First-principles data

[PET-OMAD-S (machine-learned potential)] TaGa₂Al in I4/mmm, No. 139: atomic volume = 15 Å^3/atom
[DFT-r2SCAN] Sc₅Pd₂As in Fmmm, No. 69, neutral As vacancy defect (Vac_As), simulation box of 32 atoms: density of states N(E) averaged over approximately EF ± 0.4 eV = 0.876 states/eV per atom
[optPBE-vdW] Pt2NiCu2Al7 in Cm, neutral Cu vacancy (next to 5 Al and 3 Ni), 36-atom cell: density of states N(E) averaged over approximately EF ± 0.4 eV = 0.432 states/eV per atom
[DFT-PBEsol] In₅GaAs₆ in P3m1, No. 156, P replacing As (P_As) (site 6 of 6), 1 out of 18: substitutional energy = 0.0 eV